DFT results

When a pair made of a substitutional Pt impurity and a substitutional Se impurity in diamond cubic Si in Fd$\bar{3}$m, cubic (charge 0, spin 1, about C3v symmetry, nucleus: Si with 4 Si at 2.36 Å, 3.81 Å from the atom with the most spin, mean of 6 alike) is calculated with PBEsol on HSE06 geometries (remark: the ground state is unsure; a mean over unlike nuclei or directions; not a gapped ground state in this method; sensitive to the k-mesh; rough, as it's sensitive to the k-mesh; the isotropic part lacks core polarization), the isotropic ²⁹Si hyperfine coupling a is -8.14 MHz and the axial ²⁹Si hyperfine coupling b (A∥ = a + 2b) is -0.76 MHz.

When the Si self-interstitial in 3C-CSi in F$\bar{4}$3m, cubic (3C polytype, charge +2, spin 1, about C3v symmetry, nucleus: Si with 4 C at 1.82 to 2.01 Å and 1 Si at 2.38 Å, 2.38 Å from the atom with the most spin, mean of 3 alike) is calculated with DD-PBE0 on HSE06 geometries (remark: the ground state is unsure; the cell is far too small for this state; the isotropic part lacks core polarization), the isotropic ²⁹Si hyperfine coupling a is -2.18 MHz and the axial ²⁹Si hyperfine coupling b (A∥ = a + 2b) is -0.66 MHz.